- ReMnBa2Sb4 (space group I-4m2, no. 119), +1.5% uniaxial deformation along [110], cell otherwise fixed: GGA-PBE density of states within about 0.2 eV of the Fermi level 0.574 states/eV per atom, spin polarisation near the Fermi level -5.66 %, largest spin moment on one atom 3.299 μB, energy relative to the unstrained cell 1.884 meV/atom, uniaxial stress, positive in tension 1.314 GPa
- SnSSe (space group R3m), on the lattice of WSSe: r2SCAN+rVV10 density of states within about 0.2 eV of the Fermi level 0.530 states/eV per atom, mean Fermi velocity 7.692 10⁵ m/s
- Cu4Hf3Ge2 (space group P-62m, no. 189), +3.6% uniaxial deformation along [11-20], cell otherwise fixed: r²SCAN density of states within about 0.2 eV of the Fermi level 0.336 states/eV per atom, energy relative to the unstrained cell 13.53 meV/atom, uniaxial stress, positive in tension 7.713 GPa
- TiPtS2Se2 (space group P3m1): GGA-PBE density of states within about 0.2 eV of the Fermi level 0.342 states/eV per atom
- beta′-ZnCu, biaxially strained by -3.6% in the (110) plane: WC density of states within about 0.2 eV of the Fermi level 0.240 states/eV per atom, mean Fermi velocity 13.20 10⁵ m/s
- SnZnAsSb (space group R3m, no. 160), ε_[1-100] = -2%, uniaxial: GGA-PBE density of states within about 0.2 eV of the Fermi level 0.055 states/eV per atom
- beta′-RuTa: GGA-PBE density of states within about 0.2 eV of the Fermi level 1.010 states/eV per atom, mean Fermi velocity 4.873 10⁵ m/s
- Nb3Se2Te4 (space group P3m1, no. 156): GGA-PBE density of states within about 0.2 eV of the Fermi level 0.683 states/eV per atom
- TiTaCo6 (space group P4/mmm), +1.2% uniaxial strain along [100]: GGA-PBE density of states within about 0.2 eV of the Fermi level 1.022 states/eV per atom
- HAuO2 (space group Pmn21), at 10 GPa: TPSS density of states within about 0.2 eV of the Fermi level 0.355 states/eV per atom
- Cu5Cd3 (space group Pmm2, no. 25), fixed Cd3Zn5 cell: PBE+D3(BJ) density of states within about 0.2 eV of the Fermi level 0.328 states/eV per atom
- CoMoSi (space group P-62m, no. 189), ε_[11-20] = -0.75%, uniaxial: r²SCAN density of states within about 0.2 eV of the Fermi level 0.940 states/eV per atom
- Pt3S2Se4 (space group P3m1, no. 156), +1.5% (0001) biaxial strain, out-of-plane dimension fixed: PBE+D3(BJ) (remark: doubtful) density of states within about 0.2 eV of the Fermi level 0.189 states/eV per atom
- Cr3AlN (space group Pm-3m): GGA-PBE density of states within about 0.2 eV of the Fermi level 1.103 states/eV per atom
- HgAg (space group P213, no. 198): rev-vdW-DF2 density of states within about 0.2 eV of the Fermi level 0.274 states/eV per atom
- SnGe (space group R-3m), +0.75% uniaxial strain along [11-20]: GGA-PBE density of states within about 0.2 eV of the Fermi level 0.059 states/eV per atom, energy relative to the unstrained cell 0.333 meV/atom, uniaxial stress, positive in tension 0.539 GPa
- AlBNAs (space group Pmm2, no. 25), fixed AlBNP cell: PBE+D3(BJ) density of states within about 0.2 eV of the Fermi level 0.179 states/eV per atom
- ZnPb2S2Te (space group I4mm, no. 107), under 3 GPa: LDA density of states within about 0.2 eV of the Fermi level 0.206 states/eV per atom
- SbVP2Br2 (space group P-6m2, no. 187): LDA density of states within about 0.2 eV of the Fermi level 0.574 states/eV per atom
- SnCdRh2 (space group Fm-3m, no. 225), fixed Rh2CuSn cell: GGA-PBEsol density of states within about 0.2 eV of the Fermi level 0.550 states/eV per atom, mean Fermi velocity 4.097 10⁵ m/s
- η2-AlCu (space group C2/m), +4.5% uniaxial strain along [001], other dimensions held: r²SCAN density of states within about 0.2 eV of the Fermi level 0.205 states/eV per atom, uniaxial stress, positive in tension 8.218 GPa
- WVS2Se2 (space group P3m1), -1.2% biaxial strain in the (0001) plane: LDA density of states within about 0.2 eV of the Fermi level 0.564 states/eV per atom, largest spin moment on one atom 0.004 μB
- GaIn2Sb3 (space group P-3m1, no. 164): vdW-DF-C09 density of states within about 0.2 eV of the Fermi level 0.584 states/eV per atom
- NbRuO4 (space group Cmmm, no. 65), ε_[100] = +1.6%, uniaxial: AM05 density of states within about 0.2 eV of the Fermi level 0.577 states/eV per atom, spin polarisation near the Fermi level -37.60 %, largest spin moment on one atom 0.765 μB
- Mg3Sb2As2P2 (space group Cmm2), +0.5% uniaxial strain along [010]: revTPSS density of states within about 0.2 eV of the Fermi level 0.249 states/eV per atom
- MoOs2Al (space group Fm-3m): GGA-PBEsol density of states within about 0.2 eV of the Fermi level 0.603 states/eV per atom, mean Fermi velocity 3.597 10⁵ m/s, shear modulus (Hill average) 123.4 GPa, Young's modulus (Hill average) 325.2 GPa, elastic constant C11 423.2 GPa, elastic constant C12 235.2 GPa
- GaBSb2 (space group P-6m2, no. 187): rev-vdW-DF2 density of states within about 0.2 eV of the Fermi level 0.452 states/eV per atom, mean Fermi velocity 8.092 10⁵ m/s
- Al2CoNi (space group P4/mmm, no. 123), fixed RuCoAl2 cell: r²SCAN density of states within about 0.2 eV of the Fermi level 0.347 states/eV per atom, mean Fermi velocity 6.296 10⁵ m/s, spin polarisation near the Fermi level 13.18 %, largest spin moment on one atom 0.850 μB
- Sr2PNbO6 (space group P4/mmm): GGA-PBEsol density of states within about 0.2 eV of the Fermi level 0.120 states/eV per atom
- cubic ScN: GGA-PBE density of states within about 0.2 eV of the Fermi level 0.019 states/eV per atom
- orthorhombic NiGe (space group Pnma): LDA density of states within about 0.2 eV of the Fermi level 0.308 states/eV per atom
- PtNi3GeSi3 (space group Pm), -1.5% uniaxial strain along [100]: LDA density of states within about 0.2 eV of the Fermi level 0.300 states/eV per atom, uniaxial stress, positive in tension -3.037 GPa